Task: estimate the MS2 result for trigonal WSi3C4 in P3m1, no. 156 (remark: doubtful: it includes the strain energy of another functional's geometry).
Answer: ΔEf 0.1 eV atom⁻¹

Q: What does r2SCAN meta-GGA give for tetragonal NaLi2CuHfSe4 in P-42m, no. 111 (remark: doubtful: it includes the strain energy of another functional's geometry)?
A: The ΔEf is -1.2 eV atom⁻¹.

Task: estimate the RPBE result for Ti2PtAg in P4/mmm.
Answer: ΔEf -0.4 eV atom⁻¹

Task: estimate the DFT-LDA result for hexagonal Mo2S3Te in P-6m2, no. 187 (P3m1 order with 12% unlike pairs) (remark: doubtful: it includes the strain energy of another functional's geometry).
Answer: ΔEf -0.8 eV atom⁻¹